DFT results

Tb3Os in Pnma, No. 62 by r2SCAN meta-GGA → bare intraband plasma frequency ħω_p 2.10 eV, lowest plasmon energy 13.06 eV, total solar absorptance of an opaque surface 44 %, visible light transmission (VLT) through a 10 nm film 22 %, hyperbolic spectral bandwidth Δ(ħω) 0.00 eV, ⟨ε2^inter⟩ (800–2500 nm) 38
calcium orthogermanate in Pnma, No. 62 by r2SCAN meta-GGA → number of 4s electrons per germanium atom in filled states 0.5, occupied Ge 4s band centre relative to the VBM -5.86 eV, number of 4p electrons per germanium atom in filled states 1.0, occupied Ge 4p band centre relative to the VBM -3.04 eV, number of 2p electrons per oxygen atom in filled states 5.2, occupied O 2p band centre relative to the VBM -1.41 eV
CsKPdH2 in I4mm, No. 107 by r2SCAN meta-GGA → DOS effective mass md* of the conduction band 1.2 m₀, conduction band effective density of states Nc at 300 K 3.2e+19 cm^-3, energy distance from the lowest conduction band to the next 1.26 eV, mh 2.1 m₀, density of states effective mass of holes 4.1 m₀, valence band effective density of states Nv at 300 K 2.1e+20 cm^-3
Sr2MgAg4Ge3 in P-4m2, No. 115 by r2SCAN meta-GGA → B0 62 GPa
C6H7BrO4 in P21 by r2SCAN+rVV10 shifted to the HSE06 gap → long-wavelength refractive index 1.66, high-frequency dielectric constant 2.75, n(589 nm) 1.68, long-wavelength refractive-index anisotropy 0.070, optical anisotropy Δn (589 nm) 0.071, Abbe number 43
Sr10Al4Si6O in Immm by r2SCAN meta-GGA → interband part of Im ε(ω) at a photon energy of 0.5 eV 7.2, interband part of Im ε(ω) at a photon energy of 0.75 eV 11, interband part of Im ε(ω) at a photon energy of 1 eV 7.5, interband part of Im ε(ω) at a photon energy of 1.25 eV 9.9, interband part of Im ε(ω) at a photon energy of 1.5 eV 8.7, interband part of Im ε(ω) at a photon energy of 2 eV 13
Ba3Ag2Au in Cmmm, No. 65 by r2SCAN meta-GGA → stiffness matrix element C44 11.9 GPa, stiffness matrix element C55 12.2 GPa, stiffness matrix element C66 13.2 GPa
Cs2CuBr2Cl2 in Cmce by HSE06 hybrid DFT → calculated lowest direct bandgap 2.74 eV